Crystal; Space group; Case; Method; Remark; Result
hexagonal PdNi intermetallic; P-6m2, hexagonal; (11-20) facet, 9.3 Å thick; DFT-PBEsol; -; "density of states within about 0.2 eV of the Fermi level 1.654 states/eV per atom; spin polarisation near the Fermi level -77.67 %; largest spin moment on one atom 0.875 μB"
orthorhombic niobium tungsten carbide NbW3C4; Imm2, orthorhombic; (100) facet, 4.4 Å thick; DFT-PBE; -; density of states within about 0.2 eV of the Fermi level 0.769 states/eV per atom
tetragonal Nb3Au2 intermetallic; I4/mmm, tetragonal; (001) facet, 7.6 Å thick; DFT (LDA); doubtful: the k-mesh, or the interpolation on it, may be too coarse; density of states within about 0.2 eV of the Fermi level 1.002 states/eV per atom
monoclinic cobalt palladium silicide CoPdSi2; P21, monoclinic; (001) facet, 9.3 Å thick; DFT-PBEsol; -; density of states within about 0.2 eV of the Fermi level 0.588 states/eV per atom
Fe3CoPdNi; Cm; (010) surface, 3.6 Å film; DFT (r2SCAN); -; "density of states within about 0.2 eV of the Fermi level 0.858 states/eV per atom; spin polarisation near the Fermi level -71.63 %; largest spin moment on one atom 3.176 μB"
rhombohedral molybdenum diboride; -; (11-20) facet, 6.0 Å thick; DFT (LDA); -; density of states within about 0.2 eV of the Fermi level 0.444 states/eV per atom
1T-TaS2; P-3m1; sheet, 5 layers; DFT (LDA); -; density of states within about 0.2 eV of the Fermi level 0.535 states/eV per atom
tetragonal WGeSi; I4mm, tetragonal; (110) facet, 4.6 Å thick; DFT-PBE; -; density of states within about 0.2 eV of the Fermi level 0.908 states/eV per atom